{"compound": "W₄Mo", "space_group": "Fmmm", "system": "+1.6% uniaxial strain along [010]", "method": "PET-OMAD-S (machine-learned potential)", "remark": "without LO-TO splitting", "highest-frequency Γ mode without LO–TO splitting [1/cm]": 230}
{"compound": "TiNi₂", "space_group": "Cmcm", "system": "+2% uniaxial strain along [010], other dimensions held", "method": "SevenNet-0 (machine-learned potential)", "remark": "without LO-TO splitting", "highest-frequency Γ mode without LO–TO splitting [1/cm]": 267}